{"compound": "Al4P2AsSb", "space_group": "P-42m, #111", "system": "point defect Se_P, 1 out of 8", "method": "PBE", "lattice constant a [Å]": 5.759, "lattice constant c [Å]": 5.746, "mean distance from the doped site to its 4 nearest neighbours [Å]": 2.589, "change in volume per atom [%]": 0.695}
{"compound": "Cu-Al compound Cu2Al3", "space_group": "C2/m, #12", "system": "(010)-oriented surface, d_slab = 17.5 Å", "method": "PBE+D3(BJ)", "density of states within about 0.2 eV of the Fermi level [states/eV per atom]": 0.337}
{"compound": "OsSbS", "space_group": "P2_1/c, #14", "system": "(001)-oriented surface, d_slab = 8.7 Å", "method": "HSE06", "work function [eV]": 4.8}
{"compound": "ScSb3Se2Te4", "space_group": "Pm, #6", "system": "ultrathin sheet, 1 monolayer", "method": "PET-MAD-S 1.6+D3(BJ) (machine-learned potential)", "formation energy [eV/atom]": -0.5}
{"compound": "Rb3NaLi4O4", "space_group": "Pm", "method": "PBEsol", "density [g/cm³]": 3.266, "mean distance to the nearest neighbour [Å]": 2.150, "lattice constant a [Å]": 6.213, "lattice constant b [Å]": 3.459, "lattice constant c [Å]": 8.783, "β of the conventional cell [°]": 91.79}
{"compound": "ordered Na0.75Li0.25H", "space_group": "Pm-3m, #221", "method": "r²SCAN", "formation energy [eV/atom]": -0.3}
{"compound": "Cd2Sn2As3P", "space_group": "C2, #5", "method": "LDA", "formation energy [eV/atom]": -0.1}
{"compound": "ZrFe6Si6 (zirconium iron silicide)", "space_group": "P6/mmm, #191", "method": "PBEsol", "remark": "not the ground state", "density [g/cm³]": 6.292, "mean distance to the nearest neighbour [Å]": 2.401, "lattice constant a [Å]": 4.852, "lattice constant c [Å]": 7.700, "mean distance from Si to its 6 nearest neighbours [Å]": 2.423}